{"compound": "Ta2WMo2Si3", "space_group": "C2/c", "system": "Pb substituting for Ta, 1 in 8", "method": "optB88-vdW", "remark": "doubtful: it includes the strain energy of another functional's geometry", "energy of substitution [eV]": 5.09}